Simulation summary

| Crystal | Case | Functional | Remark | Electric quadrupole coupling constant C_Q of the O-17 nucleus [MHz] |
|---|---|---|---|---|
| InGaZnO$_{4}$ in the amorphous phase | O atom (bonded to 1 In, 1 Ga and 1 Zn at 1.87 to 2.09 Å), defect-free, quenched sample 1 | HSE06 on r2SCAN geometries | such values missed their lab check; a learned potential made the glass | 4.44 |